Simulation summary

1. O vacancy near the amorphous Al2O3/β-Ga2O3(-201) interface, 0.8 Å into the β-Ga2O3 from interface 2, at a site bonded to 3 Ga: HISS (remark: one site in one model; a metastable level in HSE06; the same calculation in HSE06 missed its lab check) (+1/0) defect level above E_V of β-Ga2O3 3.46 eV